Computed values

Q: What does PBE give for a (100)-oriented ordered InAs₀.₄Sb₀.₆ surface (#119) (4.6 Å slab)?
A: The average distance from each atom to its closest neighbor is 2.722 Å, the separation of the film's two opposite outermost atomic planes is 3.245 Å and the closest atom–atom distance is 2.621 Å.

Task: estimate the r2SCAN result for a (101̄0)-oriented ordered Zr₀.₅Hf₀.₅C surface (#166) (5.7 Å slab).
Answer: average distance from each atom to its closest neighbor 2.127 Å, separation of the film's two opposite outermost atomic planes 4.354 Å and closest atom–atom distance 2.107 Å

Task: estimate the PBE result for a (100)-oriented Al₃P₂As surface (#31) (5.9 Å slab).
Answer: average distance from each atom to its closest neighbor 2.373 Å, separation of the film's two opposite outermost atomic planes 4.530 Å and closest atom–atom distance 2.335 Å

Q: What does PBEsol give for the (110) surface of CoNiSi4 (I41/amd) (7.5 Å film)?
A: The average distance from each atom to its closest neighbor is 2.299 Å, the separation of the film's two opposite outermost atomic planes is 5.748 Å and the closest atom–atom distance is 2.268 Å.

Q: What does PBE give for a (100)-oriented MnP-type PdSi surface (#62) (8.4 Å slab)?
A: The average distance from each atom to its closest neighbor is 2.429 Å, the separation of the film's two opposite outermost atomic planes is 7.407 Å and the closest atom–atom distance is 2.388 Å.

Task: estimate the r2SCAN result for the (001) surface of PbF2 (P41212) (10.0 Å film).
Answer: average distance from each atom to its closest neighbor 2.318 Å, separation of the film's two opposite outermost atomic planes 8.559 Å and closest atom–atom distance 2.275 Å

Q: What does PBE give for a (010)-oriented surface of iron cobalt boride FeCoB (#46) (5.0 Å slab)?
A: The average distance from each atom to its closest neighbor is 1.992 Å, the separation of the film's two opposite outermost atomic planes is 4.093 Å and the closest atom–atom distance is 1.851 Å.

Q: What does PBEsol give for the (100) surface of GdCuAl3 (I4mm) (8.3 Å film)?
A: The average distance from each atom to its closest neighbor is 2.546 Å, the separation of the film's two opposite outermost atomic planes is 6.608 Å and the closest atom–atom distance is 2.321 Å.

Q: What does PBEsol give for the (010) surface of ScCu2InO4 (C2/m) (8.1 Å film)?
A: The average distance from each atom to its closest neighbor is 1.883 Å, the separation of the film's two opposite outermost atomic planes is 6.418 Å and the closest atom–atom distance is 1.804 Å.

Q: What does PBEsol give for a (010)-oriented surface of hafnium tungsten nitride Hf₂W₂N₅ (#12) (6.4 Å slab)?
A: The average distance from each atom to its closest neighbor is 2.050 Å, the separation of the film's two opposite outermost atomic planes is 4.633 Å and the closest atom–atom distance is 1.919 Å.

Task: estimate the PBEsol result for the (010) surface of InAl3As4 (Cm) (4.1 Å film).
Answer: average distance from each atom to its closest neighbor 2.429 Å, separation of the film's two opposite outermost atomic planes 2.700 Å and closest atom–atom distance 2.399 Å

Task: estimate the r2SCAN result for a (112̄0)-oriented surface of Al₂Cu intermetallic (#164) (5.7 Å slab).
Answer: average distance from each atom to its closest neighbor 2.465 Å, separation of the film's two opposite outermost atomic planes 4.248 Å and closest atom–atom distance 2.431 Å

Q: What does r2SCAN+D3(BJ) give for an isolated sheet of yttrium chloride YCl (#166) (2L)?
A: The average distance from each atom to its closest neighbor is 2.765 Å, the thickness excluding van der Waals radii is 15.65 Å and the mean interlayer d-spacing is 9.327 Å.

Q: What does PBEsol give for a (001)-oriented cubic Na₃SbSe₄ surface (#217) (11.1 Å slab)?
A: The average distance from each atom to its closest neighbor is 2.692 Å, the separation of the film's two opposite outermost atomic planes is 10.35 Å and the closest atom–atom distance is 2.482 Å.

Q: What does PBE give for a (101)-oriented surface of PdPb₂ intermetallic (#140) (4.5 Å slab)?
A: The average distance from each atom to its closest neighbor is 2.818 Å, the separation of the film's two opposite outermost atomic planes is 3.080 Å and the closest atom–atom distance is 2.800 Å.

Task: estimate the r2SCAN result for a (110)-oriented surface of lanthanum boride LaB₆ (#221) (5.8 Å slab).
Answer: average distance from each atom to its closest neighbor 1.873 Å, separation of the film's two opposite outermost atomic planes 4.646 Å and closest atom–atom distance 1.656 Å

Q: What does r2SCAN give for a sheet of InGa2Te3?
A: The average distance from each atom to its closest neighbor is 2.612 Å, the thickness excluding van der Waals radii is 5.145 Å, the cell length a is 7.223 Å, the Ga–neighbour distance averaged over the 4 closest atoms is 2.640 Å and the In–neighbour distance averaged over the 4 closest atoms is 2.792 Å.

Task: estimate the PBE result for a (010)-oriented surface of gold oxide Au₂O₃ (#43) (9.7 Å slab).
Answer: average distance from each atom to its closest neighbor 1.990 Å, separation of the film's two opposite outermost atomic planes 8.500 Å and closest atom–atom distance 1.962 Å

Q: What does PBE give for a (010)-oriented TiGeSi surface (#44) (7.0 Å slab)?
A: The average distance from each atom to its closest neighbor is 2.655 Å, the separation of the film's two opposite outermost atomic planes is 5.419 Å and the closest atom–atom distance is 2.610 Å.

Task: estimate the PBE result for a (112̄0)-oriented Pb₂PF surface (#166) (4.2 Å slab).
Answer: average distance from each atom to its closest neighbor 2.459 Å, separation of the film's two opposite outermost atomic planes 2.405 Å and closest atom–atom distance 2.368 Å

Q: What does PBEsol give for a (001)-oriented NaCl-type YSe surface (8.5 Å slab)?
A: The average distance from each atom to its closest neighbor is 2.758 Å, the separation of the film's two opposite outermost atomic planes is 6.105 Å and the closest atom–atom distance is 2.653 Å.

Q: What does PBE give for a (001) thin film of hafnium oxide HfO₂ (about 8 Å thick, with titanium in place of the outermost hafnium)?
A: The average distance from each atom to its closest neighbor is 1.939 Å, the thickness excluding van der Waals radii is 6.209 Å and the substituent–host NN distance in the slab is 1.850 Å.

Q: What does PBE+D3(BJ) give for an isolated sheet of aluminum bromide AlBr₃ (#12) (3L)?
A: The average distance from each atom to its closest neighbor is 2.509 Å, the thickness excluding van der Waals radii is 15.38 Å and the mean interlayer d-spacing is 6.245 Å.

Q: What does LDA give for a (001) thin film of yttrium nitride YN (about 12 Å thick, with scandium in place of the outermost yttrium)?
A: The average distance from each atom to its closest neighbor is 2.224 Å, the thickness excluding van der Waals radii is 9.277 Å and the substituent–host NN distance in the slab is 2.135 Å.

Task: estimate the rev-vdW-DF2 result for a sheet of 2H-WS2 (P63/mmc) (1 layer).
Answer: average distance from each atom to its closest neighbor 2.416 Å, thickness excluding van der Waals radii 3.155 Å and cell length a 3.169 Å

Task: estimate the PBEsol result for a (112̄0)-oriented surface of gallium aluminum phosphide Ga₂AlP₃ (#156) (5.8 Å slab).
Answer: average distance from each atom to its closest neighbor 2.337 Å, separation of the film's two opposite outermost atomic planes 4.267 Å and closest atom–atom distance 2.317 Å

Q: What does PBEsol give for the (11-20) surface of Pb2SnSe3 (P-3m1) (8.5 Å film)?
A: The average distance from each atom to its closest neighbor is 2.806 Å, the separation of the film's two opposite outermost atomic planes is 6.321 Å and the closest atom–atom distance is 2.748 Å.

Task: estimate the PBEsol result for a (101̄0)-oriented ordered CuIn₀.₅Al₀.₅O₂ surface (#164) (13.3 Å slab).
Answer: average distance from each atom to its closest neighbor 1.883 Å, separation of the film's two opposite outermost atomic planes 13.15 Å and closest atom–atom distance 1.824 Å

Task: estimate the PBE+D3(BJ) result for an isolated sheet of ordered PtS₀.₅Se₁.₅ (#10) (2L).
Answer: average distance from each atom to its closest neighbor 2.462 Å, thickness excluding van der Waals radii 17.21 Å and mean interlayer d-spacing 9.723 Å

Q: What does PBE+D3(BJ) give for an isolated sheet of PtSSe (#164) (3L)?
A: The average distance from each atom to its closest neighbor is 2.446 Å, the thickness excluding van der Waals radii is 12.27 Å and the mean interlayer d-spacing is 4.866 Å.

Task: estimate the PBEsol result for a (010)-oriented ordered PbSe₀.₄Te₀.₆ surface (#12) (6.3 Å slab).
Answer: average distance from each atom to its closest neighbor 2.897 Å, separation of the film's two opposite outermost atomic planes 3.438 Å and closest atom–atom distance 2.777 Å

Task: estimate the PBE result for a (010) film of TaW (about 9 Å thick ({110} on the underlying cubic axes), with Nb for the outermost Ta).
Answer: average distance from each atom to its closest neighbor 2.740 Å, thickness excluding van der Waals radii 6.995 Å and substituent–host NN distance in the slab 2.795 Å